DFT results

* GaHg2AgTe4 (No. 121): r²SCAN softest optical mode frequency at q = 0 (negative if unstable) 22.09 1/cm